Calculated properties

r2SCAN gives monoclinic ordered AlTa₀.₅Nb₀.₅O₄ [Cm] a unit-cell edge length a of 12.14 Å, a b-axis length of 3.773 Å, a lattice constant c of 6.472 Å, a density ρ of 5.364 g/cm^3, an average nearest-neighbor distance of 1.861 Å and a conventional-cell β of 107.8 degrees.

r2SCAN gives NiCu [Pm-3m] a unit-cell edge length a of 2.797 Å, a density ρ of 9.273 g/cm^3 and an average nearest-neighbor distance of 2.423 Å.

r2SCAN predicts that CsCl-type lead sulfide (under 6 GPa) has a unit-cell edge length a of 3.538 Å, a density ρ of 8.974 g/cm^3, an average nearest-neighbor distance of 3.064 Å, a min. S–1NN distance of 3.064 Å, a longest S–X distance (X = first-shell neighbor) of 3.064 Å and a relative volume variation of -7.942 %. As measured, PbS (cubic, Fm-3m) at ambient pressure has a density of 7500 kg/m³ (299 K).

PBEsol predicts that H4CoO2Br2 [C2/m] (remark: doubtful: the cells may differ in a second way, such as a distortion that only some of them made, so their differences needn't come from the stated change) has a unit-cell edge length a of 8.981 Å, a b-axis length of 8.315 Å, a lattice constant c of 3.714 Å, a density ρ of 3.291 g/cm^3 and a conventional-cell β of 112.0 degrees. When it is measured, the density is 3.388 g/cm³ (single crystal, 298 K, X-ray density, X-ray Weissenberg).